compound, system, theory, ground-state 2S + 1 value
gaseous SnH2(tBu)⁺, cation of: (tert-butyl)dihydridotin, ωB97M-V//ωB97X-D3(BJ), 1
gaseous Mo(NtBu)H⁺, cation of: (tert-butylimido)hydridomolybdenum, ωB97M-V//ωB97X-D3(BJ), 3